SrMg₅Sb₄ (space group P3̄m1, No. 164) / r2SCAN+rVV10 / net magnetic moment 0.00 μB/atom
Hg₄Se₃S (space group R3m, No. 160) / r2SCAN meta-GGA / net magnetic moment 0.00 μB/atom
Bi₃ScS₆ (space group Pnnm, No. 58) / HSE06 hybrid DFT / net magnetic moment 0.00 μB/atom
SrCa₃Hf₄O₁₂ (space group Pm, No. 6) / r2SCANh / net magnetic moment 0.00 μB/atom